Crystal & Space group & System & experimental value & Theory & Mean electron mass [m_e] \\
\hline
α-quartz silica & P3$_{2}$21 & uniaxial strain ε = +1% along [11$\bar{2}$0] & SiO2 (amorphous): electron mass = 0.5 m_e (film, tunnelling effective mass, thermally grown thin oxide, Fowler-Nordheim tunnelling) & PBE & 0.57 \\